Relaxed structures from a DFT study of interstitial Cu at the threading screw (c-type) dislocation in GaN (P63mc)

They can include metastable forms and reference structures, such as a clean host or a free molecule. Learned potentials proposed many of the starting structures, and made any amorphous part.

The defect in the dipole's cell (CuGa336N336, charge -1), relaxed in r2SCAN:
673
Lattice="17.5781 -19.2567 2.5678 20.6375 19.2567 -2.5087 0 0 10.3674" pbc="T T T"
N 15.433 13.238 -1.366
N 16.982 10.512 -1.327
N 23.315 10.567 -1.31
N 24.906 13.326 -1.294
N 20.146 10.548 -1.24
N 18.572 13.298 -1.173
N 21.737 13.32 -1.156
N 23.315 16.088 -0.985
Ga 13.745 8.694 -0.904
Ga 26.519 8.724 -0.905
N 20.154 16.073 -0.933
Ga 15.365 11.414 -0.775
Ga 15.334 5.949 -0.655
Ga 24.899 6 -0.706
Ga 16.942 8.69 -0.675
Ga 23.322 8.733 -0.678
Ga 24.929 11.473 -0.738
Ga 20.131 8.715 -0.599
Ga 18.544 11.45 -0.606
Ga 21.735 11.469 -0.595
Ga 18.53 5.96 -0.512
Ga 21.718 5.98 -0.527
Ga 16.962 14.186 -0.545
Ga 23.334 14.218 -0.506
Ga 23.295 3.244 -0.375
Ga 20.144 14.206 -0.447
N 4.258 3.245 -0.25
Ga 16.936 3.213 -0.332
Ga 20.121 3.225 -0.292
Ga 18.56 16.949 -0.218
Ga 21.73 16.962 -0.215
Ga 12.192 0.461 0.018
Ga 15.369 0.465 -0.014
Ga 18.544 0.468 -0.009
Ga 21.706 0.479 -0.014
N 32.824 3.222 -0.002
N 7.499 3.235 0.059
N 9.266 0.389 0.232
Ga 2.643 2.291 0.234
Ga 23.375 -2.264 0.361
Ga 5.833 2.289 0.354
Ga 34.47 2.265 0.386
N 31.22 5.953 0.45
N 28.29 -3.203 0.537
Ga 13.819 -2.288 0.475
N 9.05 5.956 0.506
Ga 26.587 -2.243 0.598
Ga 31.262 2.222 0.634
N 29.543 3.184 0.611
N 10.615 8.71 0.706
N 29.654 8.727 0.717
N 29.802 -5.975 0.843
Ga 24.979 -5.013 0.78
N 8.952 -3.152 0.772
N 10.736 3.219 0.81
Ga 32.868 5.008 0.83
N 7.435 -5.931 0.913
Ga 12.241 -5.031 0.9
Ga 10.634 -2.247 0.934
Ga 9.05 2.388 0.874
Ga 7.393 5.037 0.875
N 28.049 5.971 0.899
N 12.214 5.95 0.977
Ga 10.649 -7.78 1.13
Ga 26.564 -7.779 1.09
N 13.785 8.701 1.051
N 26.48 8.736 1.051
Ga 28.149 -5.018 1.216
N 31.543 -3.334 1.183
N 24.852 6.004 1.247
Ga 8.982 7.785 1.156
N 15.391 11.436 1.177
N 24.9 11.498 1.218
N 5.826 -3.168 1.315
N 26.36 3.289 1.269
Ga 29.695 5 1.273
N 15.358 5.924 1.301
N 16.956 8.687 1.279
N 23.294 8.741 1.275
N 18.551 11.463 1.347
Ga 9.066 -4.991 1.356
N 13.786 3.141 1.438
Ga 10.577 5.028 1.395
N 18.531 5.938 1.442
N 21.698 5.965 1.426
N 20.125 8.713 1.354
N 21.721 11.486 1.358
N 16.983 14.217 1.409
N 23.316 14.251 1.449
Ga 7.48 -7.778 1.487
Ga 29.738 -7.802 1.469
N 30.296 -0.654 1.494
Ga 12.156 7.792 1.546
Ga 28.112 7.8 1.522
N 20.145 14.234 1.507
N 34.587 -3.203 1.552
N 27.62 0.56 1.586
N 16.947 3.17 1.625
N 23.261 3.215 1.579
Ga 31.388 -5.137 1.735
Ga 29.922 -2.501 1.661
N 7.171 -0.374 1.662
N 20.112 3.19 1.662
Ga 13.751 10.542 1.665
Ga 26.524 10.565 1.705
N 18.565 16.987 1.737
N 21.73 17 1.74
Ga 5.884 -5.036 1.782
N 4.186 -0.393 1.808
Ga 27.955 2.401 1.777
Ga 26.478 5.12 1.78
Ga 15.338 7.786 1.847
Ga 24.911 7.838 1.831
Ga 7.405 -2.255 1.888
N 1.068 -0.414 1.86
N 33.08 -0.421 1.892
N 36.159 -0.425 1.934
N 15.39 0.396 1.941
N 18.541 0.421 1.946
N 21.675 0.435 1.941
N 24.743 0.45 1.884
Ga 13.74 5.03 1.871
Ga 16.949 10.526 1.907
Ga 23.329 10.57 1.922
Ga 15.37 13.258 1.873
Ga 24.935 13.316 1.935
N 12.24 0.293 1.973
Ga 18.535 7.793 1.998
Ga 21.725 7.815 1.992
Ga 20.137 10.55 1.992
Ga 12.217 2.221 2.053
Ga 16.934 5.044 2.095
Ga 23.307 5.081 2.058
Ga 18.548 13.286 2.059
Ga 21.739 13.304 2.076
Ga 4.265 -2.281 2.191
N 20.18 -2.33 2.247
Ga 32.977 -2.324 2.188
Ga 24.864 2.341 2.223
N 2.634 2.354 2.19
Ga 20.124 5.058 2.151
Ga 23.335 16.055 2.243
N 15.415 -16.025 2.305
N 18.625 -16.019 2.252
N 16.998 -2.341 2.268
N 23.368 -2.325 2.321
Ga 8.809 0.345 2.307
Ga 15.362 2.288 2.314
N 34.471 2.335 2.346
N 5.813 2.382 2.303
Ga 20.142 16.038 2.297
N 13.827 -2.364 2.426
Ga 18.535 2.302 2.385
Ga 21.706 2.316 2.37
N 17.006 -13.289 2.498
N 20.217 -13.281 2.509
N 18.602 -5.077 2.476
N 21.798 -5.07 2.525
N 13.792 -13.293 2.643
N 18.607 -10.55 2.602
N 17.005 -7.818 2.623
N 20.207 -7.81 2.612
N 15.41 -5.086 2.575
N 26.581 -2.294 2.558
Ga 2.629 0.464 2.595
Ga 5.731 0.476 2.586
N 31.242 2.306 2.588
N 23.427 -13.284 2.692
N 15.401 -10.557 2.676
N 21.815 -10.544 2.683
N 24.998 -5.052 2.736
Ga 13.831 -0.462 2.748
Ga 16.975 -0.457 2.691
Ga 20.122 -0.449 2.686
Ga 23.239 -0.433 2.701
Ga 26.269 -0.389 2.688
Ga 28.973 -0.152 2.659
Ga 34.593 0.437 2.714
Ga 37.71 0.454 2.678
Ga 17.028 -16.972 2.805
N 13.808 -7.823 2.785
N 23.409 -7.8 2.755
Ga 31.552 0.388 2.769
N 8.965 2.271 2.829
N 7.423 5.064 2.829
N 32.843 5.054 2.784
N 12.195 -10.547 2.896
N 25.014 -10.545 2.92
N 12.229 -5.096 2.852
N 10.678 -2.423 2.894
N 26.597 -7.793 3.047
Ga 18.597 -3.208 2.967
Ga 21.776 -3.197 2.999
Ga 4.21 3.217 2.977
Ga 15.418 -14.23 3.118
Ga 18.61 -14.22 3.058
Ga 21.796 -14.216 3.147
N 10.608 -7.777 3.087
Ga 15.432 -3.217 3.058
Ga 10.714 -0.538 3.106
N 9.029 7.772 3.114
Ga 17.014 -11.475 3.231
Ga 20.201 -11.464 3.238
Ga 17.019 -5.968 3.196
Ga 20.199 -5.956 3.175
N 28.184 -5.053 3.173
Ga 24.975 -3.163 3.164
Ga 32.86 3.156 3.206
N 29.64 5.022 3.233
Ga 15.425 -8.729 3.333
Ga 18.609 -8.716 3.251
Ga 21.794 -8.705 3.321
Ga 23.383 -5.939 3.307
N 9.012 -4.995 3.318
Ga 7.38 3.184 3.272
Ga 13.824 -11.481 3.376
Ga 23.383 -11.463 3.404
N 7.435 -7.757 3.445
N 29.781 -7.792 3.425
Ga 13.848 -5.984 3.375
Ga 12.298 -3.247 3.358
N 10.622 4.974 3.357
Ga 24.972 -8.705 3.543
N 12.198 7.756 3.504
N 28.067 7.792 3.479
Ga 12.235 -8.718 3.558
Ga 26.548 -5.943 3.621
N 29.879 -2.466 3.566
N 13.785 10.532 3.621
Ga 10.644 -11.485 3.661
Ga 10.654 -5.943 3.718
N 31.42 -5.088 3.685
N 5.851 -4.982 3.74
N 27.93 2.356 3.732
N 26.435 5.084 3.735
Ga 8.976 5.932 3.731
Ga 31.29 5.927 3.675
N 26.489 10.563 3.66
Ga 28.192 -3.217 3.766
N 7.435 -2.172 3.847
Ga 29.653 3.182 3.819
N 13.786 4.988 3.829
N 15.369 7.766 3.802
N 24.883 7.823 3.784
N 15.383 13.299 3.825
Ga 9.063 -8.704 3.888
Ga 28.145 -8.705 3.884
N 21.715 7.802 3.945
Ga 10.568 8.707 3.933
Ga 29.703 8.708 3.944
N 16.965 10.535 3.86
N 20.138 10.555 3.945
N 23.31 10.571 3.876
N 24.902 13.327 3.891
Ga 9.082 -3.171 3.977
N 12.234 2.176 3.999
Ga 10.56 3.141 4.003
N 16.953 5.014 4.049
N 23.286 5.052 4.012
N 18.545 7.782 3.951
N 18.552 13.313 4.013
N 21.728 13.326 4.03
Ga 29.742 -5.953 4.063
Ga 7.481 -5.936 4.141
N 32.99 -2.273 4.147
N 4.267 -2.233 4.147
N 20.123 5.031 4.104
Ga 28.109 5.957 4.125
N 24.845 2.296 4.18
Ga 12.147 5.937 4.205
N 23.305 16.091 4.199
N 15.368 2.246 4.267
N 18.538 2.265 4.34
N 21.701 2.278 4.324
Ga 13.744 8.704 4.279
Ga 26.522 8.723 4.278
N 20.13 16.082 4.252
Ga 15.344 11.453 4.404
Ga 24.928 11.473 4.446
Ga 31.355 -3.262 4.453
Ga 5.905 -3.179 4.541
N 2.671 0.505 4.546
N 5.862 0.539 4.518
Ga 26.466 3.292 4.519
Ga 15.334 5.953 4.529
Ga 24.901 6.006 4.483
Ga 16.935 8.704 4.508
Ga 23.32 8.736 4.508
N 16.957 -0.495 4.645
N 20.128 -0.486 4.641
N 37.72 0.495 4.631
Ga 20.128 8.721 4.585
Ga 18.535 11.461 4.578
Ga 21.73 11.473 4.589
Ga 16.939 14.209 4.638
Cu 30.017 -0.613 4.696
N 13.765 -0.513 4.703
N 23.275 -0.477 4.655
N 26.357 -0.462 4.651
N 34.586 0.486 4.665
N 31.56 0.59 4.698
Ga 13.732 3.202 4.661
Ga 18.528 5.966 4.671
Ga 21.717 5.984 4.658
Ga 20.133 14.213 4.738
Ga 23.329 14.22 4.678
N 17.026 -16.915 4.762
Ga 34.531 -3.232 4.774
Ga 27.978 0.539 4.76
Ga 23.301 3.25 4.806
N 18.585 -3.232 4.922
Ga 7.513 -0.405 4.902
N 4.26 3.246 4.934
Ga 16.937 3.215 4.852
Ga 20.123 3.228 4.892
N 18.611 -14.171 5.012
N 15.383 -3.239 5.014
N 21.787 -3.225 4.956
Ga 4.275 -0.45 5.044
Ga 18.527 16.956 4.967
Ga 21.716 16.963 4.97
N 15.411 -14.179 5.074
N 21.806 -14.162 5.101
N 16.999 -5.973 5.15
N 20.205 -5.966 5.13
N 25.001 -3.216 5.127
Ga 1.088 -0.463 5.094
N 10.464 -0.409 5.086
Ga 24.843 0.53 5.143
N 17.007 -11.443 5.185
N 20.21 -11.435 5.191
N 18.608 -8.705 5.204
Ga 32.989 -0.496 5.151
Ga 36.143 -0.48 5.175
Ga 12.192 0.462 5.202
Ga 15.37 0.466 5.171
Ga 18.545 0.471 5.178
Ga 21.706 0.487 5.18
N 7.5 3.236 5.244
N 32.853 3.25 5.166
N 13.801 -11.454 5.33
N 15.401 -8.712 5.287
N 21.814 -8.701 5.276
N 13.792 -5.971 5.331
N 23.415 -5.959 5.265
N 12.163 -3.213 5.321
N 23.412 -11.443 5.358
N 9.265 0.389 5.417
Ga 2.645 2.291 5.418
Ga 15.429 -16.058 5.532
Ga 18.614 -16.046 5.481
N 12.197 -8.71 5.515
N 25.015 -8.711 5.5
Ga 16.996 -2.288 5.498
Ga 20.18 -2.281 5.475
Ga 23.368 -2.262 5.545
Ga 5.834 2.29 5.538
N 10.607 -11.472 5.619
N 26.616 -5.951 5.581
Ga 34.476 2.268 5.563
N 31.229 5.958 5.635
Ga 17.013 -13.303 5.728
Ga 20.197 -13.292 5.739
N 10.59 -5.942 5.678
Ga 18.603 -5.039 5.706
N 28.238 -3.174 5.718
Ga 13.818 -2.288 5.659
N 9.051 5.957 5.69
Ga 18.606 -10.545 5.832
N 9.021 -8.706 5.845
N 28.193 -8.723 5.841
Ga 20.201 -7.787 5.842
Ga 15.42 -5.045 5.806
Ga 21.791 -5.027 5.755
Ga 26.55 -2.245 5.783
Ga 31.308 2.247 5.807
N 29.6 3.193 5.77
Ga 13.823 -13.32 5.868
Ga 23.378 -13.295 5.919
Ga 15.418 -10.557 5.905
Ga 21.793 -10.538 5.913
Ga 17.013 -7.797 5.853
N 10.617 8.713 5.889
N 29.654 8.724 5.901
Ga 13.829 -7.801 6.016
Ga 23.388 -7.779 5.985
N 29.782 -5.952 6.021
Ga 24.975 -5.008 5.968
N 8.95 -3.151 5.956
N 10.737 3.219 5.994
Ga 32.879 5.018 6.018
Ga 12.235 -10.558 6.123
Ga 24.977 -10.545 6.149
N 7.434 -5.93 6.097
Ga 12.241 -5.03 6.084
Ga 10.633 -2.248 6.118
Ga 9.05 2.388 6.058
Ga 7.394 5.038 6.059
N 28.064 5.956 6.081
N 12.215 5.95 6.161
N 13.787 8.701 6.234
N 26.484 8.727 6.234
Ga 10.649 -7.78 6.314
Ga 26.565 -7.771 6.276
Ga 8.984 7.787 6.34
Ga 28.145 -4.982 6.403
N 31.364 -3.171 6.411
N 24.886 5.963 6.435
N 15.39 11.443 6.356
N 24.902 11.494 6.401
Ga 9.065 -4.991 6.541
N 5.822 -3.168 6.5
N 26.475 3.182 6.469
Ga 29.712 4.992 6.46
N 15.361 5.923 6.485
N 16.957 8.687 6.461
N 20.13 8.708 6.538
N 23.305 8.725 6.46
N 18.553 11.463 6.53
N 21.725 11.48 6.542
Ga 29.734 -7.782 6.649
N 13.79 3.14 6.622
Ga 10.578 5.029 6.579
N 18.538 5.935 6.625
N 21.714 5.952 6.612
N 16.986 14.224 6.591
N 23.318 14.25 6.632
Ga 7.48 -7.778 6.672
N 34.529 -3.174 6.733
N 28.234 0.345 6.734
Ga 12.158 7.792 6.729
Ga 28.114 7.789 6.704
N 20.148 14.233 6.69
Ga 29.739 -2.18 6.811
N 7.168 -0.374 6.847
N 29.623 -0.243 6.767
N 16.956 3.167 6.809
N 20.133 3.181 6.847
N 23.31 3.187 6.764
Ga 13.755 10.541 6.848
Ga 31.325 -5.039 6.898
Ga 28.127 2.285 6.934
Ga 26.525 10.558 6.888
N 18.575 16.991 6.919
N 21.734 17 6.923
Ga 5.882 -5.035 6.966
N 1.043 -0.412 7.047
N 4.177 -0.392 6.993
Ga 26.52 5.057 6.959
Ga 15.34 7.785 7.03
Ga 24.924 7.813 7.013
Ga 7.402 -2.255 7.072
N 32.886 -0.394 7.104
N 36.089 -0.416 7.129
N 15.4 0.395 7.125
N 18.568 0.418 7.132
N 21.748 0.426 7.132
N 24.948 0.417 7.094
Ga 13.742 5.03 7.055
Ga 16.95 10.527 7.088
Ga 23.334 10.56 7.105
Ga 15.375 13.261 7.05
Ga 24.936 13.313 7.118
N 12.245 0.293 7.157
Ga 12.221 2.221 7.237
Ga 23.325 5.061 7.241
Ga 18.538 7.791 7.181
Ga 21.732 7.806 7.175
Ga 20.14 10.546 7.175
Ga 18.551 13.285 7.241
Ga 16.938 5.043 7.279
Ga 20.133 5.052 7.334
Ga 21.742 13.3 7.258
N 18.628 -16.018 7.436
Ga 4.259 -2.281 7.375
N 20.196 -2.33 7.431
Ga 32.912 -2.295 7.384
Ga 24.927 2.316 7.421
N 2.628 2.353 7.374
Ga 23.338 16.054 7.426
N 15.423 -16.023 7.489
N 17.006 -2.34 7.452
N 23.403 -2.329 7.503
Ga 8.807 0.344 7.492
Ga 15.368 2.288 7.497
N 34.442 2.341 7.525
N 5.81 2.381 7.487
Ga 20.149 16.039 7.48
N 13.83 -2.364 7.61
Ga 18.548 2.3 7.57
Ga 21.735 2.31 7.556
N 17.009 -13.287 7.682
N 20.218 -13.28 7.693
N 18.607 -5.074 7.66
N 21.807 -5.065 7.71
N 13.8 -13.285 7.825
N 18.609 -10.548 7.785
N 17.008 -7.816 7.806
N 20.21 -7.807 7.796
N 15.413 -5.085 7.759
N 26.641 -2.357 7.752
Ga 2.614 0.463 7.778
Ga 5.725 0.475 7.769
Ga 31.255 0.487 7.839
N 31.203 2.409 7.789
N 23.429 -13.281 7.877
N 15.404 -10.554 7.859
N 21.817 -10.541 7.867
N 23.413 -7.796 7.939
N 25.01 -5.045 7.924
Ga 13.837 -0.462 7.931
Ga 16.991 -0.456 7.874
Ga 20.163 -0.448 7.869
Ga 23.351 -0.436 7.88
Ga 26.566 -0.446 7.853
Ga 34.483 0.442 7.888
Ga 37.671 0.453 7.861
Ga 17.032 -16.972 7.99
N 13.809 -7.822 7.969
N 12.23 -5.096 8.036
N 8.963 2.271 8.013
N 7.421 5.063 8.012
N 32.842 5.064 7.975
N 12.197 -10.545 8.079
N 25.018 -10.539 8.105
N 10.679 -2.423 8.077
Ga 18.612 -14.219 8.242
N 26.609 -7.777 8.232
Ga 15.436 -3.215 8.242
Ga 18.607 -3.204 8.151
Ga 21.797 -3.189 8.184
Ga 4.207 3.215 8.16
Ga 15.421 -14.228 8.303
Ga 21.798 -14.215 8.331
N 10.608 -7.778 8.271
Ga 10.716 -0.538 8.288
N 9.028 7.769 8.297
Ga 17.016 -11.473 8.415
Ga 20.203 -11.463 8.422
Ga 18.612 -8.714 8.435
Ga 17.023 -5.965 8.379
Ga 20.205 -5.951 8.359
N 28.229 -5.016 8.366
Ga 25.008 -3.156 8.366
Ga 32.844 3.168 8.403
N 29.62 5.023 8.427
Ga 15.428 -8.726 8.517
Ga 21.798 -8.702 8.505
Ga 23.393 -5.935 8.492
N 9.012 -4.996 8.501
Ga 12.299 -3.247 8.541
Ga 7.378 3.182 8.455
N 10.621 4.972 8.54
Ga 13.827 -11.476 8.559
Ga 23.386 -11.459 8.588
N 7.435 -7.759 8.629
N 29.787 -7.79 8.608
Ga 13.849 -5.982 8.559
Ga 12.236 -8.717 8.742
Ga 24.98 -8.696 8.726
N 12.198 7.752 8.687
N 28.064 7.794 8.662
Ga 10.646 -11.483 8.846
Ga 26.574 -5.92 8.8
N 31.418 -5.07 8.849
N 29.969 -2.265 8.815
N 13.792 10.518 8.805
N 26.49 10.563 8.843
Ga 10.655 -5.943 8.902
N 5.851 -4.983 8.924
Ga 28.275 -3.174 8.947
N 27.901 2.276 8.89
N 26.436 5.067 8.91
Ga 8.975 5.93 8.914
Ga 31.279 5.925 8.858
N 7.436 -2.173 9.03
Ga 29.609 3.183 9.02
N 13.786 4.986 9.012
N 15.371 7.76 8.986
N 24.885 7.816 8.965
Ga 9.063 -8.706 9.072
Ga 28.15 -8.702 9.067
N 18.551 7.773 9.133
N 21.719 7.797 9.128
Ga 10.567 8.701 9.117
Ga 29.7 8.708 9.127
Ga 9.083 -3.171 9.16
N 12.232 2.176 9.183
Ga 10.559 3.139 9.185
N 16.954 5.011 9.233
N 23.286 5.043 9.194
Ga 29.757 -5.958 9.252
Ga 7.482 -5.938 9.324
N 33.025 -2.256 9.334
N 4.269 -2.234 9.33
N 20.124 5.026 9.287
Ga 28.098 5.964 9.309
N 24.833 2.278 9.369
Ga 12.146 5.933 9.389
N 15.367 2.245 9.451
N 18.536 2.263 9.523
N 21.696 2.273 9.507
Ga 31.414 -3.278 9.612
Ga 5.906 -3.18 9.724
N 2.669 0.505 9.729
N 5.862 0.539 9.701
Ga 26.457 3.277 9.685
N 16.955 -0.496 9.827
N 20.125 -0.489 9.819
N 23.268 -0.49 9.824
N 26.348 -0.522 9.783
N 31.49 0.549 9.769
N 34.571 0.499 9.833
N 37.715 0.497 9.811
Ga 13.731 3.201 9.845
N 17.014 -16.917 9.946
Ga 29.929 -0.559 9.94
N 13.764 -0.514 9.886
Ga 34.549 -3.231 9.966
Ga 27.932 0.536 9.993
N 18.586 -3.233 10.105
N 21.792 -3.227 10.14
Ga 7.513 -0.405 10.085
N 18.608 -14.174 10.196
N 15.383 -3.239 10.198
Ga 4.274 -0.45 10.226
N 15.406 -14.183 10.258
N 21.805 -14.164 10.284
N 16.999 -5.973 10.333
N 20.206 -5.966 10.313
N 25.017 -3.219 10.326
Ga 1.085 -0.461 10.274
Ga 32.977 -0.478 10.297
Ga 36.134 -0.473 10.347
N 10.464 -0.409 10.268
Ga 24.849 0.497 10.297
N 17.006 -11.445 10.368
N 20.21 -11.436 10.375
N 18.607 -8.705 10.388
N 23.416 -5.962 10.448
N 13.802 -11.451 10.514
N 23.411 -11.445 10.542
N 15.402 -8.712 10.471
N 21.814 -8.702 10.459
N 13.792 -5.971 10.515
N 12.163 -3.213 10.505
Ga 15.411 -16.065 10.714
Ga 18.605 -16.05 10.664
N 12.197 -8.711 10.699
N 25.015 -8.714 10.683
Ga 16.996 -2.288 10.681
Ga 20.182 -2.282 10.657
N 10.603 -11.473 10.803
N 26.621 -5.96 10.759
Ga 17.009 -13.307 10.911
Ga 20.195 -13.294 10.922
N 10.591 -5.942 10.861
Ga 18.604 -5.039 10.889
Ga 21.792 -5.029 10.937
Ga 18.605 -10.547 11.015
N 9.02 -8.706 11.028
N 28.194 -8.73 11.024
Ga 17.013 -7.797 11.037
Ga 20.201 -7.788 11.025
Ga 15.42 -5.045 10.989
Ga 13.822 -13.316 11.053
Ga 23.377 -13.297 11.102
Ga 15.418 -10.556 11.089
Ga 21.792 -10.539 11.096
Ga 13.828 -7.801 11.199
Ga 23.388 -7.781 11.168
Ga 12.233 -10.559 11.306
Ga 24.976 -10.547 11.331
